* amorphous SiO2 with 4.1 OH groups per square nanometer, reaction O-H* + O-SnBr3* → (O)2SnBr2* + HBr (later ligand exchange; following O-H* + SnBr4 → O-SnBr3* + HBr; the grafted Sn is bonded to one O of the surface), lateral cell area of 1.45 nm²: transition-state theory on ωB97M-V//r2SCAN+rVV10 (remark: r2SCAN+rVV10 missed its lab check on barriers; one patch of a glass that a learned potential made) base-10 logarithm of the barrier-crossing rate constant in s⁻¹ at 100 °C -4.1, base-10 logarithm of the barrier-crossing rate constant in s⁻¹ at 200 °C -0.7, base-10 logarithm of the barrier-crossing rate constant in s⁻¹ at 300 °C 1.6, base-10 logarithm of the barrier-crossing rate constant in s⁻¹ at 400 °C 3.2
* β-Si3N4(0001) with 6.0 NH2 and 6.0 NH per nm², etch step (*N)2(*NH)Si(NH2) + HF(g) + H2O(g) → (*N)(*NH)SiF(NH2) + *NH + H2O(g) (HF breaking the Si-N back bond (to *N), with H2O as the proton's relay), 1.50 nm² cell: transition-state theory on r2SCAN+rVV10 (remark: this method missed its lab check on barriers) log10 of the rate constant (s⁻¹) from the adsorbed state at 25 °C -27.8, log10 of the rate constant (s⁻¹) from the adsorbed state at 250 °C -10.4, log10 of the rate constant (s⁻¹) from the adsorbed state at 600 °C -1.1